First-principles data

| Formula | Space group | Case | Theory | Remark | Result |
|---|---|---|---|---|---|
| rhombohedral GeSi13 | R3m | under biaxial strain of +2.4% in the (0001) plane | Tersoff (force field) | - | E(ε) − E(0) 14.84 meV/atom; average in-plane stress (σxx + σyy)/2 (tensile > 0) 4.754 GPa |
| orthorhombic K2SnTe3 | Cmce | (010) in-plane biaxial strain of -2.25%, no out-of-plane cell relaxation | GGA-PBE | - | E(ε) − E(0) 5.157 meV/atom; average in-plane stress (σxx + σyy)/2 (tensile > 0) -0.933 GPa |
| trigonal ZnSiN2 | P3m1 | applied [11-20]–[1-100] shear of +1.5% | GGA-PBE | - | E(ε) − E(0) 0.704 meV/atom; shear stress 1.401 GPa |
| monoclinic ScGaO3 | C2/m | under biaxial strain of +1.2% in the (010) plane | GGA-PBE | - | E(ε) − E(0) 2.758 meV/atom; average in-plane stress (σxx + σyy)/2 (tensile > 0) 3.275 GPa |
| orthorhombic Co2Ni3Si10 | Immm | applied [100]–[001] shear of +1.5% | SevenNet-l3i5 (machine-learned potential) | - | E(ε) − E(0) 0.175 meV/atom; shear stress 0.287 GPa |
| trigonal ordered Sn0.875Si0.125 | P3m1 | (0001) in-plane biaxial strain of +1.5%, no out-of-plane cell relaxation | GFN1-xTB (tight binding) | - | E(ε) − E(0) 6.295 meV/atom; average in-plane stress (σxx + σyy)/2 (tensile > 0) 1.996 GPa |
| rhombohedral YAl3O6 | R3 | -2.4% uniaxial strain parallel to [0001] | MACE-MPA-0 (machine-learned potential) | - | E(ε) − E(0) 4.759 meV/atom; uniaxial stress (tension positive) -6.431 GPa |
| tetragonal ordered Si0.5Ge0.5 | I-4m2 | under biaxial strain of -0.8% in the (001) plane | Tersoff (force field) | - | E(ε) − E(0) 1.290 meV/atom; average in-plane stress (σxx + σyy)/2 (tensile > 0) -1.222 GPa |
| monoclinic SnGeSi2O8 | Pm | under biaxial strain of +2% in the (010) plane | rigid-ion Morse (force field) | - | E(ε) − E(0) 10.01 meV/atom; average in-plane stress (σxx + σyy)/2 (tensile > 0) 8.028 GPa |
| hexagonal Ru7B3 | P63mc | under biaxial strain of -2% in the (10-10) plane | PET-MAD-S 1.6 (machine-learned potential) | - | E(ε) − E(0) 12.15 meV/atom; average in-plane stress (σxx + σyy)/2 (tensile > 0) -8.835 GPa |
| Cd2SSe | Cm | -0.5% biaxial strain in the (100) plane | Stillinger-Weber (force field) | - | E(ε) − E(0) 0.463 meV/atom; average in-plane stress (σxx + σyy)/2 (tensile > 0) -0.575 GPa |
| Zr4CP4 | I4/mmm | +1.5% biaxial strain in the (001) plane, other dimensions held | SevenNet-0 (machine-learned potential) | - | E(ε) − E(0) 8.258 meV/atom; average in-plane stress (σxx + σyy)/2 (tensile > 0) 3.497 GPa |
| rutile (TiO2) | - | under biaxial strain of +2.4% in the (001) plane | Buckingham (force field) | - | E(ε) − E(0) 15.63 meV/atom; average in-plane stress (σxx + σyy)/2 (tensile > 0) 9.938 GPa |
| NaCl-type AgCl | - | -0.75% uniaxial strain parallel to [110] | GFN1-xTB (tight binding) | - | E(ε) − E(0) 0.032 meV/atom; uniaxial stress (tension positive) -0.079 GPa |
| 2H-WSe2 | P63/mmc | +3% biaxial strain in the (0001) plane | PBE+D3(BJ) | - | E(ε) − E(0) 24.17 meV/atom; average in-plane stress (σxx + σyy)/2 (tensile > 0) 6.253 GPa |
| trigonal Ru3PtRh2 | P3m1 | under biaxial strain of -2% in the (0001) plane | GGA-PBEsol | doubtful: it includes the strain energy of another functional's geometry | E(ε) − E(0) 34.29 meV/atom |
| hcp Ag | P63/mmc | under biaxial strain of +2.4% in the (10-10) plane | GGA-PBEsol | doubtful | E(ε) − E(0) 9.140 meV/atom |
| Fe3Co3Zn2C2 | P4mm | +2% biaxial strain in the (001) plane, other dimensions held | SevenNet-l3i5 (machine-learned potential) | - | E(ε) − E(0) 9.531 meV/atom; average in-plane stress (σxx + σyy)/2 (tensile > 0) 6.712 GPa |
| orthorhombic PtNiSi2 | Pmn21 | under biaxial strain of +0.8% in the (100) plane | SevenNet-l3i5 (machine-learned potential) | - | E(ε) − E(0) 0.725 meV/atom; average in-plane stress (σxx + σyy)/2 (tensile > 0) 1.052 GPa |
| monoclinic TaVO5 | P21/m | under biaxial strain of -1% in the (100) plane | GGA-PBE | - | E(ε) − E(0) 3.335 meV/atom; average in-plane stress (σxx + σyy)/2 (tensile > 0) -3.779 GPa |
| trigonal ordered Mg0.25Zn0.75Se | P3m1 | under biaxial strain of +4.5% in the (0001) plane | LDA | - | E(ε) − E(0) 32.09 meV/atom; average in-plane stress (σxx + σyy)/2 (tensile > 0) 4.843 GPa |
| trigonal Cd3HgS3Se | P3m1 | applied [1-100]–[11-20] shear of +2.4% | Stillinger-Weber (force field) | - | E(ε) − E(0) 1.628 meV/atom; shear stress 0.838 GPa |
| B2 TiZn | Pm-3m | under biaxial strain of +0.8% in the (001) plane | GGA-PBE | - | E(ε) − E(0) 0.481 meV/atom; average in-plane stress (σxx + σyy)/2 (tensile > 0) 0.872 GPa |
| tetragonal ordered Sn0.25Si0.75 | P-4m2 | under biaxial strain of +3% in the (001) plane | GFN1-xTB (tight binding) | - | E(ε) − E(0) 12.22 meV/atom; average in-plane stress (σxx + σyy)/2 (tensile > 0) 2.678 GPa |